alpha-quartz SiO2 (P3221), P on Si's site next to a vacancy of O, charge -1; r2SCAN (remark: such values missed their lab check); initial-state chemical shift of the oxygen 1s binding energy for one atom 3.5 Å from the centre of the defect, referenced to the perfect lattice: -0.68 eV; O 1s binding-energy shift from the defect-free crystal in the initial-state approximation (average of 2 atoms 3.6 Å from the defect center): -0.60 eV; initial-state chemical shift of the oxygen 1s binding energy for one atom 3.7 Å from the centre of the defect, referenced to the perfect lattice: -0.68 eV; initial-state chemical shift of the oxygen 1s binding energy for one atom 3.9 Å from the centre of the defect, referenced to the perfect lattice: -0.62 eV; initial-state chemical shift of the oxygen 1s binding energy for one atom 4.8 Å from the centre of the defect, referenced to the perfect lattice: -0.99 eV
monoclinic hafnium oxide (P2₁/c, #14), C–C complex (CO–CO), charge 0, on the O site with 4 Hf at 2.14 to 2.25 Å and the O site with 3 Hf at 2.04 to 2.14 Å; r2SCAN (remark: such values missed their lab check); initial-state chemical shift of the oxygen 1s binding energy, referenced to the perfect lattice, for the atom with the higher value of 2 distinct kinds lying 3.3 Å from the centre of the defect: 0.03 eV; initial-state chemical shift of the oxygen 1s binding energy for one atom 3.5 Å from the centre of the defect, referenced to the perfect lattice: 0.12 eV; initial-state chemical shift of the oxygen 1s binding energy for one atom 4.0 Å from the centre of the defect, referenced to the perfect lattice: 0.17 eV